DFT results

crystal & space group & method & remark & ω_max(Γ) [1/cm] \\
\hline
tetragonal TaTi2InB & P4/mmm & PBEsol & without LO-TO splitting & 723 \\